{"compound": "Nb2CrFe3", "space_group": "P6_3/mmc", "method": "PBEsol", "bulk modulus [GPa]": 248}
{"compound": "MnCo3", "space_group": "R-3m", "method": "PBEsol", "remark": "doubtful", "bulk modulus [GPa]": 217}
{"compound": "HfZrN2O", "space_group": "I4mm", "method": "PBEsol", "bulk modulus [GPa]": 161}
{"compound": "TiV3N", "space_group": "P4/mmm", "method": "PET-OMAD-S (machine-learned potential)", "bulk modulus [GPa]": 199}
{"compound": "CuGaTeS", "space_group": "Cc", "method": "MACE-MPA-0+D3(BJ) (machine-learned potential)", "bulk modulus [GPa]": 64}
{"compound": "HfPt2", "space_group": "I4/mmm", "method": "PBEsol", "bulk modulus [GPa]": 215}
{"compound": "Ca2Sn2AsP", "space_group": "P4mm", "method": "PET-OMAD-S (machine-learned potential)", "bulk modulus [GPa]": 46}
{"compound": "Sr6MgAg", "space_group": "I4/mmm", "method": "MACE-MPA-0 (machine-learned potential)", "bulk modulus [GPa]": 15}